{"compound": "orthorhombic Ba₂GeO₄", "space_group": "#70", "system": "on the lattice of Ba2SiO4", "method": "SCAN+rVV10", "calculated lowest direct bandgap [eV]": 4.427}
{"compound": "Fe3Pt2Pd", "space_group": "P4/mmm", "method": "DFT-r2SCAN", "a-axis lattice constant [Å]": 2.728, "lattice parameter c [Å]": 11.17, "D_calc [g cm⁻³]": 13.27, "⟨dNN⟩ [Å]": 2.677, "average distance between Pd and its 12 nearest neighbours [Å]": 2.697}
{"compound": "orthorhombic CuAl₇", "space_group": "#65", "method": "DFT-PBEsol", "EPC constant λ": 0.449, "electronic mean free path at T = 300 K [nm]": 13.41}
{"compound": "rhombohedral Pb₃CdS₂Se₂", "space_group": "#160", "system": "+1.2% shear strain between [11-20] and [1-100]", "method": "DD-r2SCANH", "calculated lowest direct bandgap [eV]": 1.121}
{"compound": "CuAl2-type AgIn₂", "system": "-3% biaxial strain in the (110) plane", "method": "DFT-HSE06", "remark": "without LO-TO splitting", "highest optical phonon frequency at Γ [cm^-1]": 204}
{"compound": "orthorhombic SrCaZr₂O₆", "space_group": "#44", "method": "DFT-PBEsol", "effective mass of electrons [mₑ]": 0.71}
{"compound": "MgIn2SiO6", "space_group": "R-3", "method": "DFT (LDA)", "directional harmonic mean hole mass ⟨1/mh*⟩⁻¹ [mₑ]": 2.003, "VRH shear modulus G [GPa]": 97.96, "modulus of elasticity (Hill average) [GPa]": 245.3, "elastic tensor component C11 [GPa]": 345.7, "elastic tensor component C12 [GPa]": 132.1, "elastic tensor component C13 [GPa]": 65.39}
{"compound": "tetragonal Zn₄SnSiO₈", "space_group": "#82", "method": "SevenNet-0 (machine-learned potential)", "bulk modulus B [GPa]": 111}
{"compound": "MgCd2ZnO4", "space_group": "R3m", "method": "DFT-HSE06", "calculated lowest direct bandgap [eV]": 1.553}
{"compound": "rhombohedral CdMg₂S₂Se", "space_group": "#160", "method": "DFT-PBEsol", "lowest Γ-point phonon frequency excluding acoustic modes (imaginary reported as negative) [cm^-1]": 43.47, "mean electronic dielectric constant ε∞": 5.085, "long-wavelength refractive index n∞ averaged over polarisation directions": 2.255}
{"compound": "cubic Fe₃Al", "space_group": "#225", "system": "-1% biaxial strain in the (001) plane", "method": "DFT-HSE06", "remark": "doubtful: the run may have ended in a false, metastable or unconverged electronic or spin state; without LO-TO splitting", "highest optical phonon frequency at Γ [cm^-1]": 322}
{"compound": "SrCa2Zn2", "space_group": "Cmmm", "method": "DFT-PBEsol", "remark": "without LO-TO splitting", "highest optical phonon frequency at Γ [cm^-1]": 176}
{"compound": "tetragonal Cs₂TlTaSe₄", "space_group": "#121", "method": "TM", "formation energy from the elements [eV/atom]": -1.0}
{"compound": "Hf3PtCu2", "space_group": "P4/mmm", "method": "TM", "remark": "doubtful: the cell isn't fully relaxed", "volume [Å3/atom]": 17}
{"compound": "orthorhombic Ag₃CuNi₂Sn₂", "space_group": "#38", "method": "DFT (LDA)", "calculated band gap [eV]": 0.0}
{"compound": "rhombohedral KGaH", "space_group": "#166", "method": "DFT-r2SCAN", "remark": "doubtful", "⟨dNN⟩ [Å]": 2.057}
{"compound": "V4Mo", "space_group": "R-3m", "system": "at 12 GPa", "method": "AM05", "near-Fermi-level density of states (DOS, window half-width ≈ 0.2 eV) [states/eV per atom]": 1.282}
{"compound": "hexagonal Mo₄GeSn₃", "space_group": "#187", "method": "r2SCAN+rVV10", "formation energy from the elements [eV/atom]": 0.3}
{"compound": "Ge5Si3", "space_group": "R3m", "system": "+1.2% uniaxial strain along [11-20]", "method": "GFN1-xTB (tight binding)", "remark": "without LO-TO splitting", "highest optical phonon frequency at Γ [cm^-1]": 328}
{"compound": "monoclinic MgPbCdZnTe₄", "space_group": "#10", "method": "DFT-PBEsol", "formation energy from the elements [eV/atom]": -0.4}
{"compound": "hexagonal CuCN", "space_group": "#183", "system": "on the lattice of AuCN", "method": "r2SCAN+D3(BJ)", "lowest Γ-point phonon frequency excluding acoustic modes (imaginary reported as negative) [cm^-1]": 229.8}
{"compound": "trigonal GaAlSb₂", "space_group": "#156", "system": "+2% uniaxial strain along [0001], other dimensions held", "method": "DFT-HSE06", "⟨dNN⟩ [Å]": 2.674, "d_min(Al–first shell) [Å]": 2.675, "longest Al bond length in the first coordination shell [Å]": 2.719}
{"compound": "rhombohedral PbCdSe₂", "space_group": "#160", "system": "on the lattice of HgCdSe2", "method": "DFT-r2SCAN", "⟨dNN⟩ [Å]": 2.650, "average of the 4 shortest interatomic distances from the Pb site [Å]": 2.815}
{"compound": "CsLi2As", "space_group": "Pmmn", "method": "DFT-PBEsol", "D_calc [g cm⁻³]": 3.530, "⟨dNN⟩ [Å]": 2.827, "a-axis lattice constant [Å]": 4.468, "unit cell dimension b [Å]": 6.974, "lattice parameter c [Å]": 6.693, "average of the 6 shortest interatomic distances from the As site [Å]": 2.607}
{"compound": "cubic YGaF₆", "space_group": "#225", "system": "-2% biaxial strain in the (001) plane", "method": "DFT-PBEsol", "strain energy Es [meV atom⁻¹]": 11.43, "average of the two in-plane principal stresses (tension taken as positive) [GPa]": -5.793}
{"compound": "tetragonal Ti₄WRu₃", "space_group": "#123", "method": "MACE-MPA-0 (machine-learned potential)", "elastic tensor component C44 [GPa]": 79.23, "VRH Poisson's ratio": 0.304, "longitudinal acoustic velocity (polycrystalline average) [km s⁻¹]": 5.950, "aggregate shear-wave velocity VS [km s⁻¹]": 3.157, "θD from the mean sound velocity [K]": 426.6}
{"compound": "1T-VTe₂", "space_group": "#164", "method": "r2SCAN+D3(BJ)", "net spin moment [μB/atom]": 0.4}
{"compound": "tetragonal TiMoCu", "space_group": "#129", "method": "PET-MAD-S 1.6 (machine-learned potential)", "volume [Å3/atom]": 15}
{"compound": "BaCaZn2Si2", "space_group": "P-3m1", "system": "on the lattice of BaCaZn2Ge2", "method": "DFT-r2SCAN", "remark": "without LO-TO splitting", "highest optical phonon frequency at Γ [cm^-1]": 273}
{"compound": "trigonal In₄Al₂P₃As₃", "space_group": "#156", "system": "at 4 GPa", "method": "OFR2", "volume [Å3/atom]": 24}
{"compound": "tetragonal HfZrGe₂O₈", "space_group": "#119", "system": "+1.6% biaxial strain in the (100) plane", "method": "DFT-r2SCAN", "lattice parameter c [Å]": 6.367, "D_calc [g cm⁻³]": 6.285, "⟨dNN⟩ [Å]": 1.813, "d_min(Ge–first shell) [Å]": 1.752, "longest Ge bond length in the first coordination shell [Å]": 1.757, "strain perpendicular to the (100) plane [%]": -0.950}
{"compound": "tetragonal K₂BiOF₅", "space_group": "#107", "method": "SevenNet-0 (machine-learned potential)", "formation energy from the elements [eV/atom]": -2.1}